Calculated properties

SrAl4 (I4/mmm) by DFT (PBEsol) → wavenumber of the lowest-lying optical phonon at the Brillouin zone centre (negative if imaginary) 65.62 1/cm